DFT results

| Compound | Method | Remark | Diffusion barrier of the Pd_CuV_Cu pair [eV] |
|---|---|---|---|
| palladium diffusion in the Cu lattice | r2SCAN | this method missed its lab check | 0.95 |